Calculated properties

Calculations on the NiSi2(111)/3C-SiC(111) coincidence interface (Si/Si termination) containing interstitial F (1 solute per 1.13 nm², 9:13 surface unit cell match, twist angle 13.9°, SiC strain 2.9% and 2.9%) with r2SCAN (remark: not checked against measurements; an idealized interface, with no sites tried inside the SiC) yield an E_seg at the most stable site, relative to a bulk NiSi2 interstitial site (negative = bound) of -2.23 eV.